First-principles data

| Compound | Case | Theory | Average Mg-host bond distance d_avg (surface atomic layer) [Å] | Bond length averaged over all bonds from a second-atomic-layer Mg atom to the host lattice [Å] | Average Mg–host bond length for Mg in the third atomic layer [Å] | Mean length of the Mg atom's bonds to the host (in the fourth atomic layer) [Å] | Mean length of the Mg atom's bonds to the host (in the fifth atomic layer) [Å] |
|---|---|---|---|---|---|---|---|
| clean GaN(11-20) | neutral Mg atom on Ga's site, 1.14 nm² cell | r2SCAN+rVV10 | 2.02 | 2.04 | 2.05 | 2.04 | 2.04 |